DFT results

formula  system  method  remark  ²⁹Si isotropic hyperfine coupling constant [MHz]  ²⁹Si anisotropic hyperfine parameter b (with A∥ = a + 2b) [MHz]
silicon-I  substitutional Sn neighboring a Fe interstitial, charge +1, spin 3/2, about C2v symmetry, nucleus: Si with 4 Si at 2.35 to 2.39 Å and 1 Fe at 2.79 Å, 2.79 Å from the atom with the most spin  HSE06  the isotropic part lacks core polarization  -3.52  0.78